Simulation summary

We ran r2SCAN meta-GGA on Mn on Ga's site next to S on N's site in wurtzite GaN (space group P63mc) (charge 0, Cs symmetry, local vibrational mode: the 2nd highest of 3, in a phonon gap) and found that its KE(defect S)/KE(mode) is 0.76, its fractional contribution to the mode kinetic energy from a Ga neighbour 2.23 Å away from the S of the defect is 0.10, its fractional contribution to the mode kinetic energy from a Ga neighbour 2.24 Å away from the S of the defect is 0.10 and its inclination to the c axis of the motion of the sulfur atom in the defect is 30 degrees.